First-principles data

* a-GaZnO (Ga:Zn = 1:5), O atom (bonded to 1 Ga and 3 Zn; 3.39 Å from the defect) at an O vacancy (charge +2; the missing O was bonded to 1 Ga and 3 Zn; nearest metals Zn at 2.3 Å, Zn at 2.4 Å, Zn at 2.5 Å, Ga at 3.1 Å and Zn at 3.4 Å): r2SCAN (remark: not checked against measurements; a learned potential made the glass; includes a lasting rearrangement of the glass; without the cell's charged background, about 0.2 eV higher per unit of positive charge; with the core hole its sign may differ) O 1s XPS binding energy shift (initial-state approximation) referenced to the mean of all O sites in the defect-free film 0.91 eV, initial-state ΔBE(O 1s) vs. the same atom without the defect 0.30 eV
* a-InGaZnO4 cooled at a rate of 270 × 10¹² K/s, O atom (bonded to 3 In and 1 Zn; 3.14 Å from the defect) at an O vacancy with one H 3.0 Å away (charge -1; as H on metal; the missing O was bonded to 1 In, 1 Ga and 1 Zn; the metals nearest to the vacant site are Zn at 1.6 Å, In at 2.0 Å, Ga at 2.5 Å, Zn at 3.1 Å and Zn at 3.5 Å): r2SCAN (remark: not checked against measurements; a learned potential made the glass; it may ionize in a larger cell; metals trap two of the electrons, and in HSE06 such forms are almost never as stable as charge +1; includes a lasting rearrangement of the glass; without the cell's charged background, about 0.2 eV higher per unit of positive charge; with the core hole its sign may differ) O 1s XPS binding energy shift (initial-state approximation) referenced to the mean of all O sites in the defect-free film 0.35 eV, initial-state ΔBE(O 1s) vs. the same atom without the defect -0.03 eV
* amorphous InGaZnO_x (In/Ga/Zn molar ratio 5/1/6), O atom (bonded to 2 In and 1 Ga; 3.50 Å from the defect) at interstitial H (charge +1; as a hydroxyl; nearest metals Ga at 2.6 Å, In at 2.7 Å, In at 2.8 Å, In at 2.9 Å and Zn at 3.3 Å): r2SCAN (remark: not checked against measurements; a learned potential made the glass; without the cell's charged background, about 0.2 eV higher per unit of positive charge; with the core hole its sign may differ) O 1s XPS binding energy shift (initial-state approximation) referenced to the mean of all O sites in the defect-free film 0.40 eV, initial-state ΔBE(O 1s) vs. the same atom without the defect 0.31 eV
* amorphous In-Ga-Zn oxide (In:Ga:Zn = 2:1:3), O atom (neighbours Ga at 1.83 Å (which has 4 O), Zn at 1.91 Å (4 O), In at 2.08 Å (5 O)), defect-free, quenched sample 3: r2SCAN (remark: not checked against measurements; a learned potential made the glass) O 1s XPS binding energy shift (initial-state approximation) referenced to the mean of all O sites in the defect-free film -0.08 eV
* amorphous In-Zn oxide (In:Zn = 1:5), O atom (bonded to 4 Zn; 3.81 Å from the defect) at an O vacancy holding two H (charge 0; as two H on metals; the missing O was bonded to 2 In and 2 Zn; nearest metals Zn at 1.9 Å, In at 2.2 Å, In at 2.5 Å, Zn at 2.7 Å and Zn at 3.6 Å): r2SCAN (remark: not checked against measurements; a learned potential made the glass; with the core hole its sign may differ) O 1s XPS binding energy shift (initial-state approximation) referenced to the mean of all O sites in the defect-free film -0.01 eV, initial-state ΔBE(O 1s) vs. the same atom without the defect 0.02 eV
* a-InGaO (In:Ga = 1:5), O atom (bonded to 3 Ga; 3.60 Å from the defect) at an O vacancy holding two H (charge 0; as two H on metals; the missing O was bonded to 1 In and 2 Ga; nearest metals Ga at 2.0 Å, In at 2.0 Å, Ga at 2.4 Å, Ga at 3.0 Å and Ga at 3.2 Å): r2SCAN (remark: not checked against measurements; a learned potential made the glass; with the core hole its sign may differ) O 1s XPS binding energy shift (initial-state approximation) referenced to the mean of all O sites in the defect-free film -0.10 eV, initial-state ΔBE(O 1s) vs. the same atom without the defect -0.37 eV
* a-GaZnO (Ga:Zn = 1:2), O atom (bonded to 1 Ga and 2 Zn; 2.56 Å from the defect) at an O vacancy holding one H (charge +1; as H on metal; the missing O was bonded to 1 Ga and 3 Zn; nearest metals Ga at 1.7 Å, Zn at 2.2 Å, Zn at 2.3 Å, Zn at 2.6 Å and Zn at 3.4 Å): r2SCAN (remark: not checked against measurements; a learned potential made the glass; without the cell's charged background, about 0.2 eV higher per unit of positive charge; with the core hole its sign may differ) O 1s XPS binding energy shift (initial-state approximation) referenced to the mean of all O sites in the defect-free film 0.01 eV, initial-state ΔBE(O 1s) vs. the same atom without the defect 0.12 eV
* amorphous InGaZnO_x (In/Ga/Zn molar ratio 1/2/1), O atom (bonded to 2 Ga and 1 Zn; 3.51 Å from the defect) at interstitial H (charge +1; as a hydroxyl; nearest metals Ga at 2.4 Å, Zn at 2.6 Å, Ga at 2.7 Å, Ga at 3.3 Å and In at 3.4 Å): r2SCAN (remark: not checked against measurements; a learned potential made the glass; without the cell's charged background, about 0.2 eV higher per unit of positive charge; with the core hole its sign may differ) O 1s XPS binding energy shift (initial-state approximation) referenced to the mean of all O sites in the defect-free film 0.20 eV, initial-state ΔBE(O 1s) vs. the same atom without the defect 0.04 eV